{"formula": "Pb2NiWO6", "sg": "C2/m", "xc": "WC", "largest single-site spin moment (m_max) [μB]": 1.586}
{"formula": "Fe6Si (iron silicide)", "sg": "R-3m", "xc": "MACE-MPA-0 (machine-learned potential)", "lowest optical phonon frequency at Γ (imaginary shown as negative) [cm⁻¹]": 159.9}
{"formula": "C22H25Br2NO2S2Sn", "sg": "P-1", "xc": "rVV10", "bulk modulus B0 [GPa]": 10}
{"formula": "Pb4SSeTe2", "sg": "C2", "xc": "HLE16", "remark": "doubtful", "hole effective mass (harmonic mean over directions) [m₀]": 0.241}
{"formula": "intermetallic ZnZr4In5", "sg": "P4/mmm", "case": "using the MgZr4In5 cell parameters", "xc": "OFR2", "electronic density of states near the Fermi level (within about 0.2 eV) [states/eV per atom]": 0.580}
{"formula": "intermetallic V3Cu", "sg": "Pm-3m", "xc": "DFT-r2SCAN", "ρ [g/cc]": 6.954, "nearest-neighbor distance averaged over all atoms [Å]": 2.634, "cell parameter a [Å]": 3.725, "mean bond length between the Cu site and its 12 nearest neighbours [Å]": 2.634}
{"formula": "intermetallic Ta4Pt5Pd", "sg": "P4/mmm", "case": "using the V4Pt5Pd cell parameters", "xc": "MS1", "electronic density of states near the Fermi level (within about 0.2 eV) [states/eV per atom]": 0.526}
{"formula": "Mg2PbZnTe4 (magnesium lead zinc telluride)", "sg": "Pm", "xc": "GW (G0W0 from PBEsol)", "calculated E_gap [eV]": 1.21}
{"formula": "Ba3Cr2O8 (barium chromium oxide)", "sg": "R-3m", "case": "+1.5% (10-10) biaxial strain", "xc": "SevenNet-0 (machine-learned potential)", "strain energy [meV/atom]": 1.573, "average in-plane stress (tensile positive) [GPa]": 0.925}
{"formula": "C13H11Br2N2Sb", "sg": "Cm", "case": "-1% (001) biaxial strain", "xc": "DFT-r2SCAN", "remark": "doubtful: the cell may not be fully relaxed", "me* [m₀]": 3.47}
{"formula": "SrMnTeO6", "sg": "P312", "xc": "PBEsol+SOC", "largest single-site spin moment (m_max) [μB]": 2.675, "largest single-atom μ_orb (magnitude) [μB]": 0.022}
{"formula": "intermetallic VPd3", "sg": "P63/mmc", "xc": "DFT-PBEsol", "ΔEf [eV/atom]": -0.27}
{"formula": "C8H10Se4", "sg": "P21", "xc": "MACE-MPA-0+D3(BJ) (machine-learned potential)", "bulk modulus B0 [GPa]": 8}
{"formula": "GaB3N4", "sg": "Imm2", "xc": "HSE06@PBE", "calculated direct gap Eg,dir [eV]": 3.625}
{"formula": "intermetallic TaCo2", "sg": "C2/m", "xc": "DFT-PBEsol", "electronic density of states near the Fermi level (within about 0.2 eV) [states/eV per atom]": 0.843, "spin polarisation near the Fermi level [%]": -13.89, "Voigt–Reuss–Hill shear modulus [GPa]": 107.4, "Young's modulus (Voigt–Reuss–Hill average) [GPa]": 282.7, "largest single-site spin moment (m_max) [μB]": 0.247, "isotropic Poisson ratio (VRH)": 0.316}
{"formula": "In4Al2P3Sb2As", "sg": "R3", "case": "-1.5% (10-10) biaxial strain", "xc": "DFT-r2SCAN", "calculated direct gap Eg,dir [eV]": 0.222}